| formula | case | functional | remark | binding energy (positive if they attract) (between neutral defects) [eV] |
|---|---|---|---|---|
| m-hafnium oxide | Va_Hf–H_i complex | DFT-HSE06 | the host may rearrange around v_Hf–H_i(0); the host may rearrange around v_Hf(0) | 5.16 |